Simulation summary

γ-molybdenum monocarbide, Co dopant on a Mo site, site fraction 1/18 by SCAN+rVV10 => near-Fermi-level density of states (DOS, window half-width ≈ 0.4 eV) 0.264 states/eV per atom